Formula & Space group & Theory & Isotropic shear modulus μ (Hill approximation) [GPa] & Isotropic Young's modulus in the Voigt–Reuss–Hill (VRH) scheme [GPa] & Single-crystal elastic constant C11 [GPa] & Single-crystal elastic constant C12 [GPa] & Single-crystal elastic constant C13 [GPa] & Single-crystal elastic constant C33 [GPa] \\
\hline
Pt8Li & I4/mmm & MACE-MPA-0 (machine-learned potential) & 70.00 & 189.8 & 327.5 & 150.1 & 186.2 & 272.9 \\